Simulation summary

Calculations on CuV$_3$O$_8$(010) surface (P$\bar{1}$, no. 2) (outermost layer VO, subsurface O, from the bulk band edges) with r2SCAN yield an EA of 5.93 eV.
With HSE06, we obtain for AgRu(SO$_4$)$_2$(10$\bar{1}$) surface (C2/m, no. 12) (outermost layer O, subsurface 3 O, from the bulk band edges) an EA of 5.13 eV.
Calculations on a native Se interstitial (Se$_\text{i}$) in Cd$_5$SeS$_4$ (R3m, no. 160) (in the growth regime where the defect forms most readily) with r2SCAN+rVV10 with HSE06 band edges yield a formation energy at the VBM for charge state +2 of 1.34 eV, a formation energy at the VBM for charge state +1 of 1.40 eV, a formation energy at the VBM for charge state 0 of 1.74 eV and a formation energy at the VBM for charge state -1 of 4.27 eV.
With r2SCAN with HSE06 band edges, we obtain for interstitial H in SiP2O7 (P63/m) a no-phonon line energy for hole trapping by the defect in charge state -1 of 4.34 eV, a Franck–Condon shift for hole capture at charge -1 of 2.74 eV, a free-to-bound emission peak (radiative hole capture, initial q = -1) of 1.61 eV and an emission FWHM at 300 K for hole capture in charge state -1 of 1.03 eV.
Calculations on a random solid solution of Cu$_2$Hg$_{0.75}$Mn$_{0.25}$SiSe$_4$ (Pmn2$_1$, no. 31) with r2SCAN yield a ΔH$_f$ of -0.39 eV atom⁻¹.
With r2SCAN, we obtain for Ti$_4$Fe$_5$Al(100) surface (P4/mmm, no. 123) (outermost layer Ti$_4$Al, subsurface 5 Fe and, on the other side, outermost layer 5 Fe, subsurface Ti$_4$Al) a surface energy γ̄ (mean of top and bottom surfaces) of 3.43 J/m^2 and an isotropic part of the mean tensile surface stress of 2.4 N/m.
With r2SCAN with HSE06 band edges, we obtain for a Ce substitutional on In (Ce$_\text{In}$) in c-indium oxide (Wyckoff position 24d at (0.28, 0, 0.25)) (remark: further charges may be stable) a no. of unpaired electrons for defect charge +1 of 0.00 and a no. of unpaired electrons for defect charge 0 of 1.
Calculations on a C substitutional on O (C$_\text{O}$) in scheelite-type calcium molybdate with HSE06 (remark: further charges may be stable) yield a charge-state transition level (3+/4+) referenced to the VBM of 2.36 eV, a charge-state transition level (3+/4+) under the CBM of 2.70 eV, a charge-state transition level (2+/3+) referenced to the VBM of 2.52 eV, a charge-state transition level (2+/3+) under the CBM of 2.54 eV, a charge-state transition level (+/2+) referenced to the VBM of 3.09 eV and a charge-state transition level (+/2+) under the CBM of 1.97 eV.
With r2SCAN, we obtain for copper vanadium selenide(111) surface (P$\bar{4}$3m, no. 215) (outermost layer 3 Cu, subsurface Se, from the bulk band edges) an EA of 4.81 eV.
Calculations on a dilute solid solution of copper in layered perovskite distrontium ruthenate (I4/mmm, no. 139) with r2SCAN (remark: it replaces Ru) yield an enthalpy of solution at saturation of 0.21 eV, a volume change of the host lattice of 2.4 Å³ per solute atom and an impurity moment μ$_{imp}$ of 0.7 μB.
With r2SCAN with HSE06 band edges, we obtain for a Ti substitutional on Ta (Ti$_\text{Ta}$) in Li$_8$TaNb$_7$O$_{24}$ (R3, no. 146) (remark: further charges may be stable) a zero-phonon energy for electron capture at a centre of charge 0 of 3.97 eV, a Franck–Condon relaxation energy on electron trapping by the 0 charge state of 1.27 eV, an average phonon energy for electron capture in charge state 0 of 57 meV, a lower bound to the Huang-Rhys S factor for electron capture at a centre in charge state 0 of 22.3, a classical energy barrier to non-radiative electron capture by the defect in charge state 0 of 1.42 eV and a peak photon energy emitted if electron capture by the 0 charge state is radiative of 2.69 eV.
With r2SCAN+rVV10, we obtain for NiSe$_2$I (C2/m, no. 12) an exfoliation energy of 13.6 meV Å⁻², an E$_{exf}$ of 37 meV/atom, a monolayer DOS at E$_F$ of 0.41 per eV per atom, a single-layer work function Φ of 5.31 eV and a single-layer thickness (outermost atoms, center to center) of 7.47 Å.